Computed values

compound & space group & system & method & remark & result \\
\hline
PdCo$_3$Te$_8$ & C2/m & +1.6% uniaxial strain along [010] & r²SCAN & - & a 11.08 Å; lattice constant b 7.805 Å; length of lattice vector c 8.643 Å; density 7.561 g/cm^3; average nearest-neighbor distance 2.562 Å; shortest Co–neighbor distance in the first coordination shell 2.544 Å \\
Zn$_5$NiSc$_6$ & Immm & - & r²SCAN & - & average DOS within approximately ±0.4 eV of the Fermi level 0.675 states/eV per atom \\
RhCo$_5$Mo$_2$ & Amm2 & - & rev-vdW-DF2 & - & magnetic moment per atom 0.20 Bohr magnetons per atom \\
MnLaSiN & P4/nmm & -3.6% uniaxial strain along [001], other dimensions held & GGA-PBEsol & - & average DOS within approximately ±0.2 eV of the Fermi level 0.400 states/eV per atom; spin polarisation near the Fermi level 21.35 %; largest on-site spin moment 1.366 μB; magnetocrystalline anisotropy energy (MAE, easy axis positive) 0.023 meV/atom; K$_u$ 0.246 MJ/m³; orbital part of the moment on the most strongly magnetic element 0.026 μB \\
CoZrSi & Pnma & +2.4% biaxial strain in the (010) plane & optPBE-vdW & - & average DOS within approximately ±0.4 eV of the Fermi level 0.778 states/eV per atom; strain energy E$_s$ 13.68 meV/atom; average in-plane stress (tensile positive) 5.800 GPa \\
Sn$_5$S$_2$Se$_2$Te & R3m & +0.8% biaxial strain in the (10-10) plane & MACE-MPA-0 (machine-learned potential) & - & strain energy E$_s$ 0.264 meV/atom; average in-plane stress (tensile positive) 0.593 GPa \\
Zn$_4$HgS$_3$Se$_2$ & Imm2 & - & WC & - & electron band mass 0.10 m₀ \\
WC & P4/nmm & - & r²SCAN & - & average DOS within approximately ±0.2 eV of the Fermi level 0.463 states/eV per atom; mean Fermi speed 7.366 10⁵ m/s \\
HfCa$_6$S$_8$ & Fm$\bar{3}$m & -3% uniaxial strain along [111] & MACE-MPA-0 (machine-learned potential) & - & cell volume per atom 24.1 Å3/atom \\
C$_{20}$F$_{18}$ & C2 & - & r²SCAN+D3(BJ) & doubtful & electron band mass 8.50 m₀ \\
Ag2NiGeSe4 & Pmn21 & - & SevenNet-0 (machine-learned potential) & - & G$_H$ 9.50 GPa; E$_{Hill}$ 26.71 GPa; ν$_{VRH}$ 0.406; isotropic aggregate V$_P$ 3.280 km/s; polycrystalline transverse sound velocity 1.305 km/s; elastic Debye temperature θ$_D$ 151.2 K \\
V$_3$TaTi$_2$C$_4$ & P$\bar{3}$m1 & at 16 GPa & HSE & - & average DOS within approximately ±0.2 eV of the Fermi level 0.292 states/eV per atom; spin polarisation near the Fermi level 12.11 %; largest on-site spin moment 0.871 μB \\
Sc$_4$CP$_2$ & I4/mmm & - & r²SCAN & - & bulk modulus K 105 GPa \\
Al$_5$RuSc & P4/mmm & - & rMS-RPBEl & - & cell volume per atom 17.3 Å3/atom \\
CsBe2I5 & C2 & - & r²SCAN & - & elastic Debye temperature θ$_D$ 119.2 K \\
CaLa2SnO6 & R-3 & - & GW (G0W0 from HSE06) & - & computed E$_g$ 6.38 eV \\